Computed values

compound & symmetry & functional & shear modulus μ [GPa] & Young's modulus E [GPa] \\
\hline
monoclinic CaMnZnP₂ & P2₁/m & r²SCAN & 49 & 119 \\